Computed values

formula, symmetry, method, average spin moment m_s per Cr site including the moments it induces [μB]
PdGaCrO6, "P42nm, #102", DFT-r2SCAN, 1